Simulation summary

| Compound | Space group | Case | Theory | Remark | Isotropic hfcc a(³¹P) [MHz] | Axial hyperfine parameter b of phosphorus-31 (with A∥ = a + 2b) [MHz] |
|---|---|---|---|---|---|---|
| zinc-blende GaP | F-43m, cubic | defect pair of a gallium vacancy and silicon incorporated on the gallium sublattice, charge -1, spin 1/2, about C1 symmetry, nucleus: P with 4 Ga at 2.36 to 2.38 Å, 3.84 Å from the atom with the most spin, the higher in isotropic coupling's size of 2 such | r2SCAN on HSE06 geometries | the isotropic part lacks core polarization | 44.3 | 15.1 |
| zinc-blende InP | F-43m | P on In's site, charge +1, spin 1/2, about C3v symmetry, nucleus: P with 3 In at 2.56 to 2.57 Å and 1 P at 2.61 Å, with the most spin | HSE | its structure isn't quite that of the measured centre; the isotropic part lacks core polarization | 767 | 109 |